crystal  space group  system  theory  remark  result
rutile TiO₂  P4₂/mnm, no. 136  complex formed by Al at the Ti position and an O-site vacancy, charge 0, spin 1/2, about C1 symmetry, nucleus: Ti with 6 O at 1.86 to 2.04 Å, 2.8 Å from the atom with the most spin  HSE06  hardly checked against measurements for such a metal; much of the isotropic part may be the PAW potential's error; the orbital term is left out, and may be large  ⁴⁷Ti isotropic hyperfine coupling constant 5.17 MHz
β-phase Si₃N₄ (0001) surface with areal densities of 6.0 NH₂/nm² and 6.0 NH/nm²  -  band of the scissor of NH2 bonded to two Si (one mode per cell) at the reacting site after the step N-MoF5* + N2H4 → N-MoF4(NHNH2)* + HF (earlier: MoF6 binds at N-H and loses F as HF; one surface proton had also moved), cell area 1.5 nm²  PBEsol  not checked against measurements; the product may have lower forms; rough, from few k-points  infrared band strength per cell, summed over the two in-plane axes 120 km/mol
ZnGaInO₄  P2/m, no. 10  complex formed by a F interstitial and a F interstitial, Ga and Zn ordered in rows, charge -2, on the O site with 2 Ga at 1.90 Å and 2 Zn at 1.99 to 2.34 Å, atom: F with 2 Ga at 1.91 to 1.96 Å, 1 Zn at 2.23 Å and 3 O at 2.41 to 2.46 Å, part of the defect  r²SCAN  -  QTAIM atomic charge of F in the ground state -0.80 e
Ga₃Hf₂  Fdd2, no. 43  DFT-r2SCAN optimised structure, c0 < a0 < b0  HSE06  -  ρλ along the a axis at constant λ 23.1 ×10⁻¹⁶ Ω m²; product of bulk resistivity and electron mean free path for current along b, with constant mean free path 25.6 ×10⁻¹⁶ Ω m²; (ρ₀λ)_c, constant mean free path 13.5 ×10⁻¹⁶ Ω m²; ratio λ/⟨σ⟩ of mean free path to direction-averaged conductivity (constant λ) 19.1 ×10⁻¹⁶ Ω m²
amorphous Al₂O₃ with 7.2 OH/nm²  -  pyrrole adsorbed, 1.11 nm² supercell  ωB97M-V//r²SCAN+rVV10  not checked against measurements; includes a surface proton's move; one patch of a glass that a learned potential made; the slab has a lower form  molecular adsorption energy (negative if bound) -1.00 eV
wurtzite AlN  P63mc  B on Al's site next to a vacancy of Al, charge -2, spin 1/2, about C1 symmetry, nucleus: Al with 4 N at 1.87 to 1.95 Å, 1.95 Å from the atom with the most spin  r²SCAN on HSE06 geometries  the isotropic part lacks core polarization  ²⁷Al isotropic hyperfine coupling constant -26.2 MHz; axial hyperfine coupling constant b of ²⁷Al with A∥ = a + 2b 0.78 MHz
amorphous SiO2 with 4.1 OH per nm², carrying the product of O-H* + RuCp2 → O-Ru(C5H5)* + CpH  -  H2 adsorbed, 1.45 nm² supercell  ωB97M-V//r²SCAN+rVV10  not checked against measurements; one patch of a glass that a learned potential made; the precursor's own reaction is doubtful; the slab has a lower form  molecular adsorption energy (negative if bound) -0.40 eV
a-InGaZnO (In:Ga:Zn = 10:1:1)  -  In atom (bonded to 5 O; 3.64 Å from the defect) at interstitial H (charge -1; as a hydroxyl; nearest metals In at 2.6 Å, Ga at 2.6 Å, Ga at 2.8 Å, In at 2.8 Å and In at 3.1 Å)  r²SCAN  not checked against measurements; a learned potential made the glass; it may ionize in a larger cell; metals trap two of the electrons, and in HSE06 such forms are almost never as stable as charge +1; includes a lasting rearrangement of the glass; without the cell's charged background, about 0.2 eV higher per unit of positive charge; with the core hole its sign may differ  initial-state In 1s core-level binding energy shift relative to the In average in the defect-free film 0.52 eV; initial-state In 1s core-level binding energy shift relative to the same atom in the defect-free structure 0.31 eV
the gas-phase dissociative ionization e⁻ + GeCl3(NEt2) → GeCl2(NEt2) + Cl⁺ + 2 e⁻  -  -  ωB97M-V//ωB97X-D3(BJ)  not checked against measurements  thermochemical reaction threshold ΔE(0 K) 16.77 eV
SiN(CH3)2 adsorbed on Si-terminated tetragonal MoSi2(112)  -  -  rev-vdW-DF2  this method missed its lab check; some starts fell apart, so it may be short-lived  formation energy ΔEf with respect to gaseous CH₄, NH₃, SiH₄ and H₂ 0.89 eV
zinc-blende ZnSe  F4̄3m, no. 216  -  r²SCAN + Boltzmann transport (3- and 4-phonon scattering)  only informally compared with measurements  κL (300 K, isotopically pure) 19.3 W m-1 K-1
SF₄ adsorbed on the bare (111) facet of Ir  -  0.98 intact molecules per nm²  vdW-DF2  at best metastable, as a reacted form is lower in r2SCAN+rVV10  shortest adsorbate–surface S–Ir distance 2.35 Å
TiC  Fm-3m  dissolved Au, rich limits set by the pure elements or spontaneous vacancies, ignoring other compounds  PBEsol on r²SCAN geometries  not checked against measurements  Q_int (equilibrium, Ti-rich, from the most stable site) 7.66 eV; Q_int (equilibrium, C-rich, from the most stable site) 7.00 eV
RuO₄ on clean TiN(100)  -  0.86 intact molecules per nm²  r²SCAN+rVV10  this method missed its lab check; partly dissociated, with a bond stretched by over 18%  adsorption energy E_ads (negative = exothermic) -8.75 eV
Sn-doped, O-deficient polar orthorhombic Pca2_1 Hf₀.₅Zr₀.₅O₂ with Sn on 6.25% of cation sites and uncompensated vacancies on 3.12% of O sites  -  stress-free, one SQS (Hf₁₅Zr₁₅Sn₂O₆₂), homogeneous switching, polar layers become spacers and spacers become polar  r²SCAN+rVV10  -  anion switching displacement relative to the cations (mean) 0.535 Å; effective charge of an anion over its travel -1.97 e
HCl/Ge(100) at a coverage of 0.8 HCl per nm², starting from the clean p(2×2) buckled-dimer surface  -  1.28 nm² surface cell  r²SCAN+rVV10  -  ⟨q_Bader⟩, added Cl, CN_Ge = 1 -0.57 e; mean Cl-Ge bond length for added Cl bonded to 1 Ge 2.190 Å